Simulation summary

Task: estimate the r²SCAN result for the (010) surface of orthorhombic InPt$_5$ [Cmmm, #65] (17.9 Å film).
Answer: mean nearest-neighbour (NN) spacing 2.777 Å, distance between the top and bottom atomic planes of the slab 15.87 Å and closest atom–atom distance 2.759 Å

Task: estimate the PBEsol result for a slab cut parallel to the (010) plane of Y$_2$GeAs (about 11 Å thick (on the ordered crystal's own axes), with Lu for the outermost Y).
Answer: mean nearest-neighbour (NN) spacing 2.815 Å, vertical distance between the top and bottom atoms 8.496 Å and minimum distance d$_{min}$ from a substitution site to any atom in the rest of the slab 2.902 Å

Q: What does r²SCAN give for the (100) surface of tetragonal W$_6$Ta [I4/mmm, #139] (6.3 Å film)?
A: The mean nearest-neighbour (NN) spacing is 2.582 Å, the distance between the top and bottom atomic planes of the slab is 5.026 Å and the closest atom–atom distance is 2.526 Å.

Q: What does r²SCAN give for the (110) surface of tetragonal Co$_4$Fe$_5$ [I4/mmm, #139] (11.9 Å film)?
A: The mean nearest-neighbour (NN) spacing is 2.424 Å, the distance between the top and bottom atomic planes of the slab is 10.01 Å and the closest atom–atom distance is 2.385 Å.

Task: estimate the r²SCAN result for the (100) surface of tetragonal Sr$_2$Sb [I4/mmm, #139] (7.4 Å film).
Answer: mean nearest-neighbour (NN) spacing 3.385 Å, distance between the top and bottom atomic planes of the slab 6.341 Å and closest atom–atom distance 3.213 Å

Q: What does r²SCAN give for the (100) surface of orthorhombic Ga$_2$Co$_3$Ge$_2$ [Immm, #71] (9.7 Å film)?
A: The mean nearest-neighbour (NN) spacing is 2.353 Å, the distance between the top and bottom atomic planes of the slab is 8.360 Å and the closest atom–atom distance is 2.242 Å.

Task: estimate the r²SCAN result for the (001) surface of monoclinic VTi$_2$C$_2$ [C2/m, #12] (5.5 Å film).
Answer: mean nearest-neighbour (NN) spacing 1.956 Å, distance between the top and bottom atomic planes of the slab 4.238 Å and closest atom–atom distance 1.814 Å

Q: What does PBEsol give for a slab cut parallel to the (001) plane of MgBaS$_2$ (about 9 Å thick (on the ordered crystal's own axes), with Pb for the outermost Ba)?
A: The mean nearest-neighbour (NN) spacing is 2.589 Å, the vertical distance between the top and bottom atoms is 6.501 Å and the minimum distance d$_{min}$ from a substitution site to any atom in the rest of the slab is 3.060 Å.